Computed values

1. AgMn3Zn2 (Cmmm, orthorhombic): DFT (PBEsol) formation energy 0.2 eV per atom
2. GaNb6Sn (Pm-3, cubic): DFT (PBEsol) (remark: doubtful: the k-mesh, or the interpolation on it, may be too coarse) density of states within about 0.2 eV of the Fermi level 1.572 states/eV per atom